HSE06 ΔSCF on r2SCAN+rVV10 geometries predicts that a Cl atom (bonded to Nb; Cl-Nb 2.32 Å; one of 2 alike) of intact adsorbed NbCl5 on (-111)-oriented monoclinic HfO2 after surface hydroxylation (2.3 × 10¹⁴ terminal and 2.3 × 10¹⁴ bridging OH groups/cm²) (adsorbed at an areal density of 0.76/nm²) (remark: its lab check passed, but had no case like this; a bond of the surface opens) has a Cl 2p3/2 core-level binding energy (CLBE, from the surface's pre-adsorption vacuum level, aligned to one measured peak) of 204.07 eV.